| Crystal | Symmetry | System | Theory | Remark | Result |
|---|---|---|---|---|---|
| ordered In0.75Ga0.25Te0.5Se0.5 | Pm | - | HSE06+D3 | doubtful: the cell may not be fully relaxed | theoretical band gap 1.05 eV |
| Ta2Mo2C3 | C2/m | (010) surface, 6.2 Å film | DFT-r2SCAN | - | work function 3.89 eV |
| CdCaBaSb2(100) slab | Cmc2_1 | 9.4 Å thin film | DFT (LDA) | - | electron affinity 3.29 eV |
| ZrSnS4 | P21/m | sheet, 2 layers | HSE06+D3 | - | cleavage energy 0.23 J/m² |
| AlNi3Ca2Si4 | P-4m2 | - | HISS | - | density of states within about 0.4 eV of the Fermi level 0.284 states/eV per atom |
| BiSeO | I4/mmm | P incorporated on the O sublattice (P_O), sublattice concentration 1/10 | DFT-r2SCAN | - | lattice constant a 4.087 Å; lattice constant c 15.62 Å; mean distance from the doped site to its 4 nearest neighbours 2.679 Å; change in volume per atom 5.239 % |
| GaScRbF7 | Amm2 | - | AM05 | doubtful: it includes the strain energy of another functional's geometry | energy of mixing from RbSc2F7 and RbGa2F7 in the Cmmm structure 8.195 meV/atom |
| PtCoSe4 | - | neutral Co-site vacancy (V_Co) in a sheet, 36-atom host supercell | N12 | - | work function 4.99 eV |
| PbFe2HfO6 | Pmn21 | - | DFT-r2SCAN | not the ground state | largest spin moment on one atom 4.046 μB |
| InGaSSe | C2/m | As substituting for S, 1 in 6 | PET-OMat-S+D3(BJ) (machine-learned potential) | - | substitution energy 1.55 eV |
| ordered W0.25Mo0.75Se1.5Te0.5 | Cm | neutral Te on the Se site (Te_Se) (site 6 of 6), 24-atom host supercell | B3PW91 | - | theoretical widest gap near the Fermi level 1.704 eV; theoretical gap between filled and empty levels 1.704 eV |
| GaNi2V(100) slab | I4/mmm | 7.8 Å thin film | HSEsol | - | work function 4.66 eV |
| ZnRh2Y2(100) slab | Immm | 10.2 Å thin film | DFT-r2SCAN | - | mean distance to the nearest neighbour 2.636 Å; distance between the film's outermost nuclei 8.249 Å; shortest distance between two atoms 2.490 Å |
| ordered Ba2InTe2.5Se1.5 | P1 | - | DFT-PBEsol | doubtful: the cell and its end members may not have kept one structure | energy of mixing from Ba2InTe4 and Ba2InSe4 in the P21/m structure 17.64 meV/atom |
| NiNaRb2F6 | Fm-3m | - | SevenNet-l3i5 (machine-learned potential) | - | volume 15.5 Å³ per atom |
| Ga2AlB2As5 | R3m | (11-20) surface, 5.6 Å film | GAM | - | work function 4.89 eV |
| Mn3SiC | I4/mcm | - | MACE-MPA-0 (machine-learned potential) | - | bulk modulus 178 GPa |
| AgTeSe4 | P2/c | - | HISS | - | theoretical band gap 0.00 eV |
| FeNb2B2 | P4/mbm | - | DFT-PBEsol | - | formation energy -0.68 eV per atom |
| B11 TiAu | P4/nmm | (100) surface, 5.0 Å film | PET-OMat-S (machine-learned potential) | - | surface energy 1.73 J/m² |
| InZnLaCa | F-43m | Cd incorporated on the In sublattice (Cd_In), sublattice concentration 1/8 | DFT-r2SCAN | - | density of states within about 0.4 eV of the Fermi level 0.537 states/eV per atom |
| Au3NiAs8 | R-3 | - | DFT-PBEsol | - | density of states within about 0.4 eV of the Fermi level 0.416 states/eV per atom; shear modulus (Hill average) 46.14 GPa; Young's modulus (Hill average) 121.9 GPa; elastic constant C11 174.3 GPa; elastic constant C12 80.40 GPa; elastic constant C13 89.12 GPa |
| AsTe2 | P2_1 | neutral Te-site vacancy (V_Te) (site 1 of 4), 36-site supercell, μ_As at the As-rich limit | DFT (LDA) | doubtful: it includes the strain energy of another functional's geometry | formation energy 1.25 eV |
| ordered Ga0.25Al0.75P0.75As0.25 | - | slab cut parallel to the (11-20) plane, thickness ≈ 10 Å, indices referred to the ordered cell | DFT-PBEsol | - | theoretical smallest direct gap 1.757 eV |